HSE06 run on rhombohedral AuAg [No. 166] (remark: doubtful: it includes the strain energy of another functional's geometry) finished: energy relative to the P21/m structure = 8.93 meV/atom
r²SCAN0 run on trigonal AlSBr [No. 156] (remark: doubtful: it includes the strain energy of another functional's geometry) finished: energy relative to the P21/m structure = 20.03 meV/atom